Computed values

Task: estimate the HSE06 + spin-orbit coupling result for free carriers (electrons) in LiHF2 (lithium hydrogen difluoride) [R-3m].
Answer: Seebeck coefficient at 300 K and a carrier concentration of 1e+18 cm⁻³ -455 uV/K, Seebeck coefficient at 300 K and a carrier concentration of 1e+19 cm⁻³ -261 uV/K, Seebeck coefficient at 300 K and a carrier concentration of 1e+20 cm⁻³ -97 uV/K and Seebeck coefficient at 300 K and a carrier concentration of 1e+21 cm⁻³ -23 uV/K

Task: estimate the HSE06 + spin-orbit coupling result for holes in Cs2GeCl6 [Fm-3m].
Answer: Seebeck coefficient at 300 K and a carrier concentration of 1e+18 cm⁻³ 737 uV/K, Seebeck coefficient at 300 K and a carrier concentration of 1e+19 cm⁻³ 539 uV/K, Seebeck coefficient at 300 K and a carrier concentration of 1e+20 cm⁻³ 342 uV/K and Seebeck coefficient at 300 K and a carrier concentration of 1e+21 cm⁻³ 154 uV/K

Task: estimate the r²SCAN + spin-orbit coupling result for electrons in Y2CuInS4 [Cmcm] (remark: The undoped crystal's own electrons and holes change the coefficient by 10 μV/K or more up to 10¹⁸ per cm³ at 900 K, and the second set's often at heavier doping and lower temperature too. Those values hang on the gap, and on giving electrons and holes the same relaxation time. r2SCAN usually makes a gap too narrow. HSE06 gives these bands a gap of 1.35 eV).
Answer: Seebeck coefficient at 300 K and a carrier concentration of 1e+18 cm⁻³ -493 uV/K, Seebeck coefficient at 300 K and a carrier concentration of 1e+19 cm⁻³ -300 uV/K, Seebeck coefficient at 300 K and a carrier concentration of 1e+20 cm⁻³ -138 uV/K and Seebeck coefficient at 300 K and a carrier concentration of 1e+21 cm⁻³ -28 uV/K

Q: What does r²SCAN + spin-orbit coupling give for free carriers (electrons) in SbSiSe3 [R-3] (remark: The undoped crystal's own electrons and holes change the coefficient by 10 μV/K or more up to 10¹⁸ per cm³ at 900 K, and the second set's often at heavier doping and lower temperature too. Those values hang on the gap, and on giving electrons and holes the same relaxation time. r2SCAN usually makes a gap too narrow. HSE06 gives these bands a gap of 0.89 eV)?
A: The Seebeck coefficient at 300 K and a carrier concentration of 1e+18 cm⁻³ is -295 uV/K, the Seebeck coefficient at 300 K and a carrier concentration of 1e+19 cm⁻³ is -126 uV/K, the Seebeck coefficient at 300 K and a carrier concentration of 1e+20 cm⁻³ is -76 uV/K and the Seebeck coefficient at 300 K and a carrier concentration of 1e+21 cm⁻³ is -56 uV/K.

Q: What does r²SCAN + spin-orbit coupling give for holes in hexagonal gallium sesquisulfide?
A: The Seebeck coefficient at 300 K and a carrier concentration of 1e+18 cm⁻³ is 619 uV/K, the Seebeck coefficient at 300 K and a carrier concentration of 1e+19 cm⁻³ is 422 uV/K, the Seebeck coefficient at 300 K and a carrier concentration of 1e+20 cm⁻³ is 232 uV/K and the Seebeck coefficient at 300 K and a carrier concentration of 1e+21 cm⁻³ is 76 uV/K.

Q: What does r²SCAN + spin-orbit coupling give for holes in LaMgB3O7 [Cmme]?
A: The Seebeck coefficient at 300 K and a carrier concentration of 1e+18 cm⁻³ is 749 uV/K, the Seebeck coefficient at 300 K and a carrier concentration of 1e+19 cm⁻³ is 551 uV/K, the Seebeck coefficient at 300 K and a carrier concentration of 1e+20 cm⁻³ is 354 uV/K and the Seebeck coefficient at 300 K and a carrier concentration of 1e+21 cm⁻³ is 170 uV/K.

Task: estimate the r²SCAN + spin-orbit coupling result for holes in Ba2InTaO6 [Fm-3m].
Answer: Seebeck coefficient at 300 K and a carrier concentration of 1e+18 cm⁻³ 748 uV/K, Seebeck coefficient at 300 K and a carrier concentration of 1e+19 cm⁻³ 550 uV/K, Seebeck coefficient at 300 K and a carrier concentration of 1e+20 cm⁻³ 353 uV/K and Seebeck coefficient at 300 K and a carrier concentration of 1e+21 cm⁻³ 166 uV/K

Task: estimate the HSE06 + spin-orbit coupling result for holes in La2O2(O2) [C2/m].
Answer: Seebeck coefficient at 300 K and a carrier concentration of 1e+18 cm⁻³ 651 uV/K, Seebeck coefficient at 300 K and a carrier concentration of 1e+19 cm⁻³ 453 uV/K, Seebeck coefficient at 300 K and a carrier concentration of 1e+20 cm⁻³ 264 uV/K and Seebeck coefficient at 300 K and a carrier concentration of 1e+21 cm⁻³ 135 uV/K

Q: What does HSE06 + spin-orbit coupling give for holes in ZrP2O7 (zirconium diphosphate) [Pa-3] (remark: The holes are so heavy that they may hop rather than move in bands, which the calculation assumes)?
A: The Seebeck coefficient at 300 K and a carrier concentration of 1e+18 cm⁻³ is 778 uV/K, the Seebeck coefficient at 300 K and a carrier concentration of 1e+19 cm⁻³ is 580 uV/K, the Seebeck coefficient at 300 K and a carrier concentration of 1e+20 cm⁻³ is 381 uV/K and the Seebeck coefficient at 300 K and a carrier concentration of 1e+21 cm⁻³ is 179 uV/K.

Task: estimate the HSE06 + spin-orbit coupling result for holes in Li2ZnGeS4 [Pc].
Answer: Seebeck coefficient at 300 K and a carrier concentration of 1e+18 cm⁻³ 534 uV/K, Seebeck coefficient at 300 K and a carrier concentration of 1e+19 cm⁻³ 340 uV/K, Seebeck coefficient at 300 K and a carrier concentration of 1e+20 cm⁻³ 176 uV/K and Seebeck coefficient at 300 K and a carrier concentration of 1e+21 cm⁻³ 76 uV/K

Q: What does r²SCAN + spin-orbit coupling give for electrons in Al4SiO8 [C2/m]?
A: The Seebeck coefficient at 300 K and a carrier concentration of 1e+18 cm⁻³ is -381 uV/K, the Seebeck coefficient at 300 K and a carrier concentration of 1e+19 cm⁻³ is -192 uV/K and the Seebeck coefficient at 300 K and a carrier concentration of 1e+20 cm⁻³ is -58 uV/K.

Task: estimate the HSE06 + spin-orbit coupling result for holes in SrHBr (strontium hydride bromide) [P4/nmm].
Answer: Seebeck coefficient at 300 K and a carrier concentration of 1e+18 cm⁻³ 494 uV/K, Seebeck coefficient at 300 K and a carrier concentration of 1e+19 cm⁻³ 299 uV/K, Seebeck coefficient at 300 K and a carrier concentration of 1e+20 cm⁻³ 130 uV/K and Seebeck coefficient at 300 K and a carrier concentration of 1e+21 cm⁻³ 92 uV/K

Q: What does r²SCAN + spin-orbit coupling give for free carriers (electrons) in SrMgGe2O6 [C2/c]?
A: The Seebeck coefficient at 300 K and a carrier concentration of 1e+18 cm⁻³ is -375 uV/K, the Seebeck coefficient at 300 K and a carrier concentration of 1e+19 cm⁻³ is -187 uV/K and the Seebeck coefficient at 300 K and a carrier concentration of 1e+20 cm⁻³ is -56 uV/K.

Q: What does HSE06 + spin-orbit coupling give for free carriers (electrons) in TeO2 (tellurium dioxide) [P-1]?
A: The Seebeck coefficient at 300 K and a carrier concentration of 1e+18 cm⁻³ is -537 uV/K, the Seebeck coefficient at 300 K and a carrier concentration of 1e+19 cm⁻³ is -342 uV/K, the Seebeck coefficient at 300 K and a carrier concentration of 1e+20 cm⁻³ is -171 uV/K and the Seebeck coefficient at 300 K and a carrier concentration of 1e+21 cm⁻³ is -71 uV/K.

Task: estimate the r²SCAN + spin-orbit coupling result for electrons in Ag2AlBS4 [I-4].
Answer: Seebeck coefficient at 300 K and a carrier concentration of 1e+18 cm⁻³ -322 uV/K, Seebeck coefficient at 300 K and a carrier concentration of 1e+19 cm⁻³ -145 uV/K and Seebeck coefficient at 300 K and a carrier concentration of 1e+20 cm⁻³ -64 uV/K

Q: What does HSE06 hybrid DFT give for holes in PrOI (praseodymium oxyiodide) [P4/nmm]?
A: The Seebeck coefficient at 300 K and a carrier concentration of 1e+18 cm⁻³ is 639 uV/K, the Seebeck coefficient at 300 K and a carrier concentration of 1e+19 cm⁻³ is 441 uV/K, the Seebeck coefficient at 300 K and a carrier concentration of 1e+20 cm⁻³ is 246 uV/K and the Seebeck coefficient at 300 K and a carrier concentration of 1e+21 cm⁻³ is 91 uV/K.

Task: estimate the r²SCAN + spin-orbit coupling result for holes in monoclinic barium bismuthate [C2/m] (remark: The undoped crystal's own electrons and holes change the coefficient by 10 μV/K or more up to 10¹⁸ per cm³ at 300 K, up to 10²⁰ at 600 K and up to 10²⁰ at 900 K, and the second set's often at heavier doping and lower temperature too. Those values, of which some even have their sign reversed, hang on the gap, and on giving electrons and holes the same relaxation time. r2SCAN usually makes a gap too narrow. HSE06 gives these bands a gap of 0.59 eV).
Answer: Seebeck coefficient at 300 K and a carrier concentration of 1e+18 cm⁻³ 384 uV/K, Seebeck coefficient at 300 K and a carrier concentration of 1e+19 cm⁻³ 433 uV/K, Seebeck coefficient at 300 K and a carrier concentration of 1e+20 cm⁻³ 240 uV/K and Seebeck coefficient at 300 K and a carrier concentration of 1e+21 cm⁻³ 66 uV/K

Task: estimate the HSE06 + spin-orbit coupling result for holes in HgCd2SeS2 [Cmc21].
Answer: Seebeck coefficient at 300 K and a carrier concentration of 1e+18 cm⁻³ 523 uV/K, Seebeck coefficient at 300 K and a carrier concentration of 1e+19 cm⁻³ 328 uV/K, Seebeck coefficient at 300 K and a carrier concentration of 1e+20 cm⁻³ 152 uV/K and Seebeck coefficient at 300 K and a carrier concentration of 1e+21 cm⁻³ 58 uV/K

Q: What does HSE06 + spin-orbit coupling give for free carriers (electrons) in Y2GeO5 (yttrium oxyorthogermanate) [Pnma]?
A: The Seebeck coefficient at 300 K and a carrier concentration of 1e+18 cm⁻³ is -394 uV/K, the Seebeck coefficient at 300 K and a carrier concentration of 1e+19 cm⁻³ is -205 uV/K and the Seebeck coefficient at 300 K and a carrier concentration of 1e+20 cm⁻³ is -64 uV/K.

Task: estimate the HSE06 + spin-orbit coupling result for holes in Li2TeO3 (lithium tellurite) [C2/c].
Answer: Seebeck coefficient at 300 K and a carrier concentration of 1e+18 cm⁻³ 721 uV/K, Seebeck coefficient at 300 K and a carrier concentration of 1e+19 cm⁻³ 522 uV/K, Seebeck coefficient at 300 K and a carrier concentration of 1e+20 cm⁻³ 324 uV/K and Seebeck coefficient at 300 K and a carrier concentration of 1e+21 cm⁻³ 131 uV/K

Q: What does HSE06 + spin-orbit coupling give for free carriers (electrons) in Sr2Mg(BO3)2 [R-3m]?
A: The Seebeck coefficient at 300 K and a carrier concentration of 1e+18 cm⁻³ is -408 uV/K, the Seebeck coefficient at 300 K and a carrier concentration of 1e+19 cm⁻³ is -217 uV/K and the Seebeck coefficient at 300 K and a carrier concentration of 1e+20 cm⁻³ is -71 uV/K.

Q: What does HSE06 + spin-orbit coupling give for holes in SrBiO2(NO3) [Cm]?
A: The Seebeck coefficient at 300 K and a carrier concentration of 1e+18 cm⁻³ is 596 uV/K, the Seebeck coefficient at 300 K and a carrier concentration of 1e+19 cm⁻³ is 398 uV/K, the Seebeck coefficient at 300 K and a carrier concentration of 1e+20 cm⁻³ is 207 uV/K and the Seebeck coefficient at 300 K and a carrier concentration of 1e+21 cm⁻³ is 65 uV/K.

Q: What does HSE06 + spin-orbit coupling give for holes in WMo2Se2S4 [P3m1]?
A: The Seebeck coefficient at 300 K and a carrier concentration of 1e+18 cm⁻³ is 504 uV/K, the Seebeck coefficient at 300 K and a carrier concentration of 1e+19 cm⁻³ is 307 uV/K, the Seebeck coefficient at 300 K and a carrier concentration of 1e+20 cm⁻³ is 130 uV/K and the Seebeck coefficient at 300 K and a carrier concentration of 1e+21 cm⁻³ is 42 uV/K.

Q: What does r²SCAN + spin-orbit coupling give for free carriers (electrons) in AsSeS [C2/m] (remark: The undoped crystal's own electrons and holes change the coefficient by 10 μV/K or more up to 10¹⁹ per cm³ at 600 K and up to 10²⁰ at 900 K, and the second set's often at heavier doping and lower temperature too. Those values hang on the gap, and on giving electrons and holes the same relaxation time. r2SCAN usually makes a gap too narrow. HSE06 gives these bands a gap of 0.69 eV)?
A: The Seebeck coefficient at 300 K and a carrier concentration of 1e+18 cm⁻³ is -414 uV/K, the Seebeck coefficient at 300 K and a carrier concentration of 1e+19 cm⁻³ is -226 uV/K, the Seebeck coefficient at 300 K and a carrier concentration of 1e+20 cm⁻³ is -81 uV/K and the Seebeck coefficient at 300 K and a carrier concentration of 1e+21 cm⁻³ is -30 uV/K.

Q: What does HSE06 + spin-orbit coupling give for free carriers (electrons) in C16H14CdN6S4 [P-1] (remark: The electrons are so heavy that they may hop rather than move in bands, which the calculation assumes)?
A: The Seebeck coefficient at 300 K and a carrier concentration of 1e+18 cm⁻³ is -702 uV/K, the Seebeck coefficient at 300 K and a carrier concentration of 1e+19 cm⁻³ is -503 uV/K, the Seebeck coefficient at 300 K and a carrier concentration of 1e+20 cm⁻³ is -304 uV/K and the Seebeck coefficient at 300 K and a carrier concentration of 1e+21 cm⁻³ is -90 uV/K.

Task: estimate the HSE06 + spin-orbit coupling result for free carriers (electrons) in Ag2Mg2TeO6 [C2/m].
Answer: Seebeck coefficient at 300 K and a carrier concentration of 1e+18 cm⁻³ -408 uV/K, Seebeck coefficient at 300 K and a carrier concentration of 1e+19 cm⁻³ -217 uV/K and Seebeck coefficient at 300 K and a carrier concentration of 1e+20 cm⁻³ -71 uV/K

Task: estimate the HSE06 + spin-orbit coupling result for holes in LaOSe [Cmce].
Answer: Seebeck coefficient at 300 K and a carrier concentration of 1e+18 cm⁻³ 510 uV/K, Seebeck coefficient at 300 K and a carrier concentration of 1e+19 cm⁻³ 313 uV/K, Seebeck coefficient at 300 K and a carrier concentration of 1e+20 cm⁻³ 124 uV/K and Seebeck coefficient at 300 K and a carrier concentration of 1e+21 cm⁻³ 15 uV/K

Task: estimate the HSE06 + spin-orbit coupling result for holes in Sr2Al2O5 [Ima2].
Answer: Seebeck coefficient at 300 K and a carrier concentration of 1e+18 cm⁻³ 596 uV/K, Seebeck coefficient at 300 K and a carrier concentration of 1e+19 cm⁻³ 398 uV/K, Seebeck coefficient at 300 K and a carrier concentration of 1e+20 cm⁻³ 200 uV/K and Seebeck coefficient at 300 K and a carrier concentration of 1e+21 cm⁻³ 43 uV/K

Q: What does HSE06 + spin-orbit coupling give for free carriers (electrons) in YScO3 (yttrium scandate) [R-3]?
A: The Seebeck coefficient at 300 K and a carrier concentration of 1e+18 cm⁻³ is -693 uV/K, the Seebeck coefficient at 300 K and a carrier concentration of 1e+19 cm⁻³ is -494 uV/K, the Seebeck coefficient at 300 K and a carrier concentration of 1e+20 cm⁻³ is -299 uV/K and the Seebeck coefficient at 300 K and a carrier concentration of 1e+21 cm⁻³ is -126 uV/K.

Q: What does HSE06 + spin-orbit coupling give for holes in SrSnP [P4/nmm]?
A: The Seebeck coefficient at 300 K and a carrier concentration of 1e+18 cm⁻³ is -2 uV/K, the Seebeck coefficient at 300 K and a carrier concentration of 1e+19 cm⁻³ is -2 uV/K, the Seebeck coefficient at 300 K and a carrier concentration of 1e+20 cm⁻³ is -2 uV/K and the Seebeck coefficient at 300 K and a carrier concentration of 1e+21 cm⁻³ is -4 uV/K.

Q: What does HSE06 + spin-orbit coupling give for holes in MgBeSn2P4 [I-4]?
A: The Seebeck coefficient at 300 K and a carrier concentration of 1e+18 cm⁻³ is 497 uV/K, the Seebeck coefficient at 300 K and a carrier concentration of 1e+19 cm⁻³ is 307 uV/K, the Seebeck coefficient at 300 K and a carrier concentration of 1e+20 cm⁻³ is 147 uV/K and the Seebeck coefficient at 300 K and a carrier concentration of 1e+21 cm⁻³ is 51 uV/K.

Q: What does r²SCAN + spin-orbit coupling give for electrons in Pb2TiO4 [Pnma]?
A: The Seebeck coefficient at 300 K and a carrier concentration of 1e+18 cm⁻³ is -561 uV/K, the Seebeck coefficient at 300 K and a carrier concentration of 1e+19 cm⁻³ is -364 uV/K, the Seebeck coefficient at 300 K and a carrier concentration of 1e+20 cm⁻³ is -180 uV/K and the Seebeck coefficient at 300 K and a carrier concentration of 1e+21 cm⁻³ is -54 uV/K.